Computed values

an extra K atom in hydrogenated amorphous silicon, with 10% H, charge +1, mean over cells by r2SCAN (remark: a learned potential made the glass) → strain energy of the glass (at the start of migration) -0.49 eV
single interstitial Na atom in a-Y2O3, charge +1, mean over cells by r2SCAN (remark: a learned potential made the glass) → strain energy of the glass (at the start of migration) -0.40 eV